DFT results

Compound  Symmetry  Case  Theory  Result
YGaI  P-3m1  -  SG4  average DOS within approximately ±0.2 eV of the Fermi level 0.254 states/eV per atom
TaW$_2$Mo(110)  F$\bar{4}$3m  film 6.7 angstroms in thickness  HSE  work function 4.8 eV